Computed values

surface reaction Co(PF3)2_ads → Co(PF3)_ads + PF3_ads at the Co/Si-terminated (110) surface of CoSi2 | optB88-vdW//rev-vdW-DF2 (remark: this method puts whole depositions too far uphill) | reaction energy with each species adsorbed separately: -1.46 eV
hydroxylated α-Al2O3(0001), with 15.3 bridging OH per nm², reaction O-SiMe3* + WF6 → O-WF5* + SiMe3F (inhibitor's displacement; following O-H* + SiMe3(NMe2) → O-SiMe3* + HNMe2; the grafted Si is bonded to one O of the surface), 1.37 nm² cell | ωB97M-V//r2SCAN+rVV10 (remark: not checked against measurements; other bonds change too) | reaction energy with both reactants and products at infinite separation: -1.02 eV
NH3* → NH2* + H* on Ir(111) already carrying 1.9 × 10¹⁴ CH2CHCH2/cm², 1.03 nm² cell | RPBE//rev-vdW-DF2 (remark: not checked against measurements) | reaction energy with each species adsorbed separately: 0.37 eV
reaction MoCp2* + H* → Mo(Cp)* + CpH* on Mo/N-terminated β-Mo2N(001) | rev-vdW-DF2 (remark: this method puts whole depositions too far uphill; an adsorbate's ring lies on the surface, and has nearly left its metal) | reaction energy with each species adsorbed separately: -0.05 eV
the reaction NiCl2* → NiCl* + Cl* on Al/Ni-terminated NiAl(110) precovered with 12.8 H per nm², 0.94 nm² cell | RPBE//rev-vdW-DF2 (remark: this method puts whole depositions too far uphill; the layer rearranges into a higher form than its reference, and a lower one may exist) | reaction energy with each species adsorbed separately: -0.17 eV
conversion of adsorbed HCOOH to adsorbed COOH plus adsorbed hydrogen on Ru(10-15) covered beforehand by 0.6 p-cymene per nm², 1.69 nm² cell, cymene: p-cymene | r2SCAN+rVV10//rev-vdW-DF2 (remark: not checked against measurements; an adsorbed state may be short-lived; the search may have missed a lower arrangement of the layer) | reaction energy with each species adsorbed separately: -0.63 eV
elementary step WO2(C2H5)Cl* + * → WO2Cl* + C2H5* on W(110) | rev-vdW-DF2 (remark: this method puts whole depositions too far uphill) | reaction energy with each species adsorbed separately: -0.52 eV
the reaction CH3CH2I* → CH2CH2I* + H* on Mo(110) precovered with 10.7 O per nm², 1.12 nm² cell | optB88-vdW//rev-vdW-DF2 (remark: not checked against measurements; the layer rearranges into a higher form than its reference, and a lower one may exist; the layer rearranges into a lower form than its reference; the layer has a lower arrangement that the search missed) | reaction energy with each species adsorbed separately: 0.45 eV
a-SiOₓ (x = 1.5, Si44O66 model), reaction Si-O + H2 → Si-H + H-O of one molecule with one Si-O bond, at one 1.63 Å bond picked as typical, with the attacked Si bonded to 3 O and 1 Si, and the leaving O to 2 Si at an angle of 146° to the bond | r2SCAN+rVV10 (remark: this method missed its lab check on reaction energies; the glass is a bond-switching model) | reaction energy ΔE referenced to the isolated molecule and the bare glass, negative if favorable: 1.66 eV
reaction SiF* + H* → HF* + Si* on Si-terminated HfSi(210) (axes b < c < a) | r2SCAN+rVV10//rev-vdW-DF2 (remark: not checked against measurements) | reaction energy with each species adsorbed separately: 0.64 eV
Pt(CH2CHCH)* → Pt* + CH2CHCH* on the Pt(111) surface | RPBE//rev-vdW-DF2 (remark: this method puts whole depositions too far uphill) | reaction energy with each species adsorbed separately: 0.26 eV
Ge(100)-(2×1):Br with one Br per dimer atom, etch step (*Ge)2GeBr2 + HCl(g) → (*Ge)GeBr2Cl + *GeH (HCl breaking the Ge-Ge back bond; once the site has reacted with 1 Br2), 1.28 nm² cell | r2SCAN+rVV10 (remark: not checked against measurements; includes the strain of a crowded layer; one ligand starts as a bridge to another atom; other bonds change too) | energy of reaction (infinitely separated reactants to product): -0.28 eV
the reaction HCHO* → HCO* + H* on Si/Ti-terminated C54-TiSi2(131) (axes a < b < c) | optB88-vdW//rev-vdW-DF2 (remark: not checked against measurements) | reaction energy with each species adsorbed separately: 0.19 eV
MoOCl* → MoO* + Cl* on the Mo/Si-terminated (110) surface of tetragonal MoSi2 | rev-vdW-DF2 (remark: this method puts whole depositions too far uphill) | reaction energy with each species adsorbed separately: 1.26 eV
reaction Al(hfac)I2* → Al(hfac)I* + I* on Al/Cu-terminated η2-CuAl(001) (axes b < c < a), hfac: hexafluoroacetylacetonate | r2SCAN+rVV10//rev-vdW-DF2 (remark: this method puts whole depositions too far uphill) | reaction energy with each species adsorbed separately: -0.81 eV
Si(100)-(2×1), with one H on each dimer atom, etch step H(g) → H (on the site's neighbour Si), with the surface's Si-Si parted (the first reaction of H• near the Si-Si back bond of (*Si)2(*SiH)SiH; biaxially strained by -2%), 1.14 nm² cell | HSE06-D3(BJ)//r2SCAN+rVV10 with a ωB97M-V cluster correction (remark: not checked against measurements) | energy of reaction (infinitely separated reactants to product): -0.94 eV
the reaction SiI3N(C(CH3)(NCH(CH3)2))(CH(CH3)2)* → iPr-amd* + SiI3* on Ni/Si-terminated NiSi(010) (axes b < a < c), iPr-amd: N,N'-diisopropylacetamidinate | optB88-vdW//rev-vdW-DF2 (remark: not checked against measurements; the surface itself rearranges; a lower, chelated state may have been missed; an adsorbate has partly split) | reaction energy with each species adsorbed separately: -2.68 eV
the reaction AlF3* → AlF2* + F* on Rh(100) | RPBE//rev-vdW-DF2 (remark: this method puts whole depositions too far uphill) | reaction energy with each species adsorbed separately: 0.79 eV
fluorinated (010)-oriented beta-phase Ga2O3, fluorine areal density 11.6×10¹⁴ cm⁻², ligand transfer F* + TiCl4 → Cl* + TiFCl3, which hands Cl to a top Ga atom (originally bonded to 3 F and 2 O; already with 1 Cl in place of as many F), 1.37 nm² cell | RPBE//r2SCAN+rVV10 (remark: not checked against measurements; the ligand ends on another atom; the surface is metastable, as it has a lower form) | ΔE (most strongly bound state found → separated products): -0.20 eV
dissociation of adsorbed SiHCl3 into SiCl3* and H* on the Ru/Si-terminated (110) surface of CsCl-type RuSi at an extra Si precoverage of 14.4 nm⁻², 0.97 nm² cell | RPBE//rev-vdW-DF2 (remark: not checked against measurements; the surface itself rearranges) | reaction energy with each species adsorbed separately: -0.46 eV
a-Na2Si2O5, reaction Na-O + HF → Na-F + H-O of one molecule with one Na-O bond, at one 2.39 Å bond picked as typical, with the attacked Na bonded to 4 O, and the leaving O to 1 Si and 5 Na at angles of 80°, 81°, 105°, 117° and 155° to the bond | rev-vdW-DF2 on r2SCAN+rVV10 geometries (remark: the same calculation in r2SCAN+rVV10 missed its lab check on reaction energies; a learned potential made the glass; other bonds change too; the search is unsure in glasses with a metal; the molecule falls apart with no barrier) | reaction energy ΔE referenced to the isolated molecule and the bare glass, negative if favorable: -0.88 eV
Si0.5Ge0.5(100)-(2×1), with one F on each dimer atom, etch step (*Ge)(*Si)(*SiF)GeF + F(g) → (*Si)(*SiF)GeF2 + *Ge• (F• breaking the Ge-Ge back bond), at a site where one Ge atom starts bonded to F at 1.74, Si at 2.40, Si at 2.47, Ge at 2.44 Å, 1.22 nm² cell | HSE06-D3(BJ)//r2SCAN+rVV10 (remark: not checked against measurements; its electronic state is in doubt; one random arrangement of the alloy) | product energy with respect to the separated reactants: -2.71 eV
(0001) surface of titanium carrying 0.8 Br per nm² on the terrace, etch step *TiBr + *Br → TiBr2(g) (the Ti is an adatom, and takes Br from the terrace), 1.19 nm² cell | rev-vdW-DF2//r2SCAN+rVV10 (remark: not checked against measurements; its electronic state is in doubt; other bonds change too; r2SCAN+rVV10's magnetism here may be an artefact) | ΔE_rxn before desorption of the products: 0.07 eV
a-InGaZnO4, reaction In-O + HF → In-F + H-O of one molecule with one In-O bond, at one 2.26 Å bond picked as typical, with the attacked In bonded to 6 O, and the leaving O to 2 Zn and 2 In at angles of 90°, 99° and 132° to the bond | r2SCAN+rVV10 (remark: this method missed its lab check on reaction energies; a learned potential made the glass; other bonds change too; the search is unsure in glasses with a metal; the molecule falls apart with no barrier) | reaction energy ΔE referenced to the isolated molecule and the bare glass, negative if favorable: 0.15 eV